Simulation summary

Q: What does PBEsol give for hexagonal CuPtSr2 (P6_3/mmc, hexagonal) ((0001) biaxial strain, ε = +3%)?
A: The DOS within ~0.2 eV of E_F is 0.665 states/eV per atom, the E(ε) − E(0) is 17.03 meV/atom and the average in-plane stress (tensile positive) is 2.755 GPa.

Task: estimate the r²SCAN result for orthorhombic Hf4N (Cmce, orthorhombic).
Answer: DOS within ~0.2 eV of E_F 0.499 states/eV per atom